First-principles data

Formula  Space group  System  Theory  Remark  Result
cubic Pd$_{3}$CaO$_{4}$  Pm$\bar{3}$n  relaxed using the r2SCAN functional  r²SCAN with spin–orbit coupling + Boltzmann transport with a constant mean free path  not checked against measurements; it has a gap, or nearly one, in some functional, so may be no metal  orbital magnetoresistance with the field perpendicular to the current (three-axis average, field × mean free path = 100 T nm) 4.5 %; orbital magnetoresistance with the field perpendicular to the current (three-axis average, field × mean free path = 1000 T nm) 150 %; longitudinal orbital MR (three-axis average, field × mean free path = 100 T nm) 1.1 %; longitudinal orbital MR (three-axis average, field × mean free path = 1000 T nm) 16 %
LuPdGa  Pnma  axes b < a < c  r2SCAN  -  lattice constant a 6.743 angstrom; length of lattice vector b 4.397 angstrom; unit-cell parameter c 7.537 angstrom
Co(0001) with adsorbed cyclo-C(CH$_{2}$CH$_{3}$)CH$_{2}$CH$_{2}$CH$_{2}$CH$_{2}$  -  -  rev-vdW-DF2  -  closest C(ads)–Co(surf) contact 2.05 angstrom; d$_{max}$(C-C) within the adsorbate 1.56 angstrom
reaction SiOC(CH3)(CHC(CH3)(O))* → acac* + Si* on Co/Si-terminated CoSi(100)  -  acac: acetylacetonate  harmonic transition-state theory on rev-vdW-DF2  this method missed its lab check on barriers  200 °C forward rate constant, log10(k/s⁻¹) 4.2; 300 °C forward rate constant, log10(k/s⁻¹) 5.8; 400 °C forward rate constant, log10(k/s⁻¹) 6.9; log10 k$_{b}$ (s⁻¹ per site, unit coverages) at 300 °C 6.4